Computed values

Within HSE06 ΔSCF on r2SCAN+rVV10 geometries, a Si atom (in ClH2Si; bonded to 2 H and Cl, and to N of the surface) of reacted SiH2Cl2 (split into ClH2Si (on N) and Cl (on Si)) on bare β-Si3N4 (10-10) surface (θ = 0.76 nm⁻²) (remark: its lab check passed, but had no case like this; other products may be lower) is found to have a Si 2p3/2 BE (vs. E_vac of the adsorbate-free surface, one-point calibration to experiment) of 107.25 eV and a Si 2p3/2 CLS relative to the substrate component of -0.18 eV.

A surface Si atom (bonded to 3 Si, and to S of the adsorbate; 0.6 Å below the adsorbate-free surface's top heavy atom) beside adsorbed atomic S on hydrogen-terminated silicon (111) with one hydrogen atom on each outermost silicon atom (θ = 0.87 nm⁻²) was studied in PBEsol ΔSCF on r2SCAN+rVV10 geometries (remark: its lab check passed, but had no case like this; at best metastable, as a reacted form is lower; a bond of the surface opens), where its Si 2p3/2 BE (vs. E_vac of the adsorbate-free surface, one-point calibration to experiment) equals 104.56 eV and its Si 2p3/2 CLS relative to the substrate component equals 0.43 eV.